crystal, symmetry, theory, atomic volume [Å3/atom]
CaZrP2, R-3m, DFT (PBE), 21.2